Simulation summary

compound & case & theory & remark & result \\
\hline
α-cristobalite SiO2(101) with a single-silanol density of 4.9 nm⁻² & band of the antisymmetric C-H stretch of CH2 bonded to C and O (one mode per cell) at the reacting site after the step O-H* + SiMe3(OEt) → O-SiMe2(OEt)* + CH4, 1.6 nm² surface cell & DFT (PBEsol) & not checked against measurements; the product may have lower forms & absolute IR intensity A per cell (E-field perpendicular to the surface) 0.0 km/mol \\
zinc-blende BP & Au at the B position (AuB) & DD-RSH-CAM & - & lowest stable net charge -1 e \\